Formula	Space group	Case	Functional	Remark	Result
Ru2BaGe2 (100)	Fddd, orthorhombic	7.9 Å film	GGA-PBEsol	-	surface energy σ 1.43 J/m^2
AuNa2Rb3Sb2	R-3m, rhombohedral	-	GGA-PBEsol	-	cell volume per atom 33.5 A^3/atom
Fe4CoPdNi2	I4mm	(100) surface, 7.2 Å film	GGA-PBEsol	-	net magnetization 1.80 μ_B/atom
In5RhCe	P4/mmm, tetragonal	Rh-site Co (Co_Rh), 1 in 4	GGA-PBEsol	-	a 4.610 Å; unit-cell parameter c 7.429 Å; average bond length at the dopant site (8 nearest neighbors) 2.689 Å; relative change in volume per atom -0.869 %
Zn9Sc2Ca (100)	C2/m, monoclinic	4.3 Å film	HISS	-	DOS within ~0.2 eV of EF 0.585 states/eV per atom
GaNiPd	P4/nmm, tetragonal	Pd-site Ag (Ag_Pd), 1 in 8	HSE12	-	DOS within ~0.4 eV of EF 0.301 states/eV per atom
wolframite-type MoMgO4	P2/c, monoclinic	-	r²SCAN	-	a 4.690 Å; unit-cell edge length b 5.700 Å; unit-cell parameter c 4.885 Å
Ni2SrGe	P63/mmc, hexagonal	Ni-site Pd (Pd_Ni), 1 in 16	r²SCAN+rVV10	-	substitutional energy -0.39 eV
FeCo5Pt6	P4/mmm	-	MACE-MPA-0 (machine-learned potential)	-	C44 132.8 GPa; Hill-averaged Poisson ratio 0.299
LaCaSe2	I41/amd, tetragonal	Se-site P (P_Se), 1 in 16	r²SCAN	-	substitutional energy 0.66 eV
CdI2-type SiS2	P-3m1	C substituting for S, 1 in 48	rVV10	-	a 3.323 Å; unit-cell parameter c 5.827 Å; average bond length at the dopant site (3 nearest neighbors) 1.951 Å; relative change in volume per atom -0.469 %
Ba6SbAsCl2Br4	I4/mmm, tetragonal	-	DFT-LDA	-	formation enthalpy -2.17 eV per atom
Ir3Si (101)	I4/mcm, tetragonal	4.4 Å film	r²SCAN+SOC	-	DOS within ~0.2 eV of EF 1.021 states/eV per atom
Al4ScY5	P4/mmm, tetragonal	-	HSE	doubtful: it includes the strain energy of another functional's geometry	formation enthalpy -0.39 eV per atom
YIrZn	Cmcm	(100) surface, 4.1 Å film	DFT-LDA	-	DOS within ~0.2 eV of EF 0.425 states/eV per atom
Cs2ThI6	Fm-3m	-	GGA-PBEsol	without LO-TO splitting	highest optical phonon frequency at Γ 151 1/cm
Fe2Sr2OSe2F2 (100)	I4/mmm, tetragonal	6.0 Å film	r²SCAN	-	electron work function 4.01 eV
InRb3I4	Cmmm, orthorhombic	Rb-site Cs (Cs_Rb) (site 1 of 2), 1 in 12	r²SCAN	-	computed largest energy gap near the Fermi level 3.285 eV; computed HOMO-LUMO energy gap ΔEHL 3.285 eV
AlIn2As2Sb (010)	Cm, monoclinic	6.5 Å film	TASK	-	ionisation energy 5.09 eV
Ti6CN2O3	C2/m	(100) surface, 6.4 Å film	GGA-PBEsol	-	DOS within ~0.2 eV of EF 0.474 states/eV per atom
Ga4PAs2Sb	P3m1, trigonal	Sb-site Sn (Sn_Sb) (site 1 of 2), 1 in 6	GGA-PBEsol	-	computed HOMO-LUMO energy gap ΔEHL 0.000 eV
NdTeCl	-	(001) film, about 8 Å thick, with S for the outermost Te	r²SCAN	-	net magnetization 1.00 μ_B/atom
LaMoO4	C2/c	(010) surface, 17.2 Å film	r²SCAN	-	surface energy σ 0.84 J/m^2
SnLa2MgO6	R-3, rhombohedral	La-site Ba (Ba_La), 1 in 6	HSE	doubtful: it includes the strain energy of another functional's geometry	substitutional energy 4.82 eV